DFT results

Ba6Pt2Au [P-31m], neutral Ba monovacancy, 27-site supercell, all Δμ = 0 relative to the elemental phases; r²SCAN; defect formation energy: 2.1 eV
NbIr [P4/mmm], Ti substitutional on Nb, substitution level 1/16; r2SCAN+SOC; ΔE_sub: -0.5 eV
NbRu3Ge2 [P4/mmm], (101) surface, 8.6 Å slab; HSE (remark: doubtful: it includes the strain energy of another functional's geometry); surface formation energy: 2.1 J/m2
Sc5CSe4 [I4/m], neutral interstitial C, 30-site supercell, all Δμ = 0 relative to the elemental phases; HSE (remark: doubtful: it includes the strain energy of another functional's geometry); defect formation energy: -0.8 eV
Zr5Ru6Al [Immm], neutral Zr monovacancy (site 3 of 3), 24-site supercell, all Δμ = 0 relative to the elemental phases; MS0 (remark: doubtful: it includes the strain energy of another functional's geometry); defect formation energy: 5.2 eV
Pd5AuCu2 [I4/mmm], neutral interstitial N, calculated in a cell of 32 atoms; optB88-vdW; DOS near EF (about ±0.4 eV): 0.806 states/eV per atom
Mg2ZnN2 [I4/mmm]; r²SCAN; length of lattice vector a: 3.128 Å; lattice constant c: 12.13 Å; mass density: 3.973 g/cm3; average nearest-neighbour interatomic distance: 1.955 Å; shortest interatomic distance: 1.825 Å
Li2SrSe2 [P-3m1]; HSE; length of lattice vector a: 4.322 Å; lattice constant c: 7.131 Å; mass density: 3.734 g/cm3; average nearest-neighbour interatomic distance: 2.678 Å; shortest interatomic distance: 2.571 Å
In3Al2NP4 [Cm], (010) surface, 5.9 Å slab; r2SCAN+rVV10; calculated band gap Eg: 1.1 eV
MgScCuZn [F-43m], neutral Zn antisite on the Sc site, calculated in a cell of 32 atoms; SOGGA; DOS near EF (about ±0.4 eV): 0.539 states/eV per atom
La3Pt4Zn2Cd2 [Imm2]; vdW-DF-cx (remark: doubtful: it includes the strain energy of another functional's geometry); excess enthalpy over a mechanical mixture of Immm La3Pt4Zn4 and Immm La3Pt4Cd4: 14.20 meV/atom
Ca2Pt3InAl4 [P-4m2], neutral interstitial Ca, 30-site supercell, all Δμ = 0 relative to the elemental phases; GGA-PBEsol; defect formation energy: 2.2 eV
Ti4C3O [R-3m], neutral Ti vacancy (next to 3 C and 3 O), 32-atom cell; r²SCAN; DOS near EF (about ±0.4 eV): 0.200 states/eV per atom
chalcopyrite zinc germanium diarsenide [I-42d], Sn substitutional on As, substitution level 1/16; r²SCAN; calculated energy separation between the highest filled and lowest empty states: 0.000 eV
NiNb2S4Se2 [C2/m]; r2SCAN+D3(BJ); formation energy from the elements: -1.0 eV per atom
ZrNi2Si2 [I4/mmm]; AM05; DOS near EF (about ±0.4 eV): 0.608 states/eV per atom
TcP3 [Pnma], (010) surface, 4.6 Å slab; LDA (remark: doubtful: it includes the strain energy of another functional's geometry); surface formation energy: 1.9 J/m2
La2CoAlO6 [R-3]; r²SCAN; hole eff. mass (directional harmonic avg.): 3.392 m_e
In4Al2B2Sb7As [Imm2]; LDA (remark: doubtful: it includes the strain energy of another functional's geometry); excess enthalpy over a mechanical mixture of Amm2 In2AlBAs4 and Amm2 In2AlBSb4: 42.44 meV/atom
TlAsS2 [P-1], sheet, 1-layer slab; rev-vdW-DF2; calculated band gap Eg: 1.3 eV; vs measured: bulk TlAsS2 (lorandite, P21/c): band gap 1.8 eV
niobium gallium carbide [R-3m], (11-20) surface, 4.7 Å slab; HSE; DOS near EF (about ±0.2 eV): 0.484 states/eV per atom
Cd2Zn3S5 [Cm], neutral Cd vacancy (site 1 of 2), 30-atom cell; GGA-PBEsol (remark: doubtful: the moment doesn't fit the electron count, so bands are partly filled on this k-mesh); calculated width of the largest electronic gap close to EF: 1.605 eV; calculated energy separation between the highest filled and lowest empty states: 0.000 eV
Sc4PS4 [I4/m]; MACE-MPA-0 (machine-learned potential); formation energy from the elements: -1.8 eV per atom
Rh2Co3 [R-3m], (11-20) surface, 10.3 Å slab; optPBE-vdW; net spin moment: 1.3 μ_B/atom
SnBi4S7 [P-3m1], As substitutional on S (site 2 of 4), substitution level 1/21; r2SCAN+rVV10; calculated energy separation between the highest filled and lowest empty states: 0.093 eV
Sr2MnS2F2 [P-4m2], Fe substitutional on Mn, substitution level 1/4; optB88-vdW (remark: doubtful: it includes the strain energy of another functional's geometry); ΔE_sub: 0.9 eV
CrTiCN [P4mm]; SevenNet-l3i5 (machine-learned potential); bulk modulus K: 211 GPa
ordered Sn0.5Ge0.5Se0.375S0.125Te0.5 [Cm]; rev-vdW-DF2 (remark: doubtful: the gap is so narrow that the bands may be inverted); hole eff. mass (directional harmonic avg.): 0.217 m_e
LaPt2Zn4 [P42/mnm]; r2SCAN+SOC (remark: doubtful: it includes the strain energy of another functional's geometry); formation energy from the elements: -0.7 eV per atom
Mg2C [Fm-3m]; DD-PBE0; calculated width of the largest electronic gap close to EF: 1.406 eV; calculated energy separation between the highest filled and lowest empty states: 1.406 eV
ordered ZnS0.4Se0.2Te0.4 [R3m]; PBEsol+D3(BJ); calculated width of the largest electronic gap close to EF: 0.286 eV; calculated energy separation between the highest filled and lowest empty states: 0.286 eV
NbV4Fe5 [P4/mmm], Co substitutional on Fe (14-fold site), substitution level 1/20; r²SCAN (remark: doubtful); ΔE_sub: 0.1 eV